First-principles data

## Pd4 Zr3 (space group R3̄), substitutional In impurity at the Pd site (InPd) (site 2 of 3), 1 in 16
AM05 results
density of states within about 0.4 eV of the Fermi energy: 0.858 states/eV per atom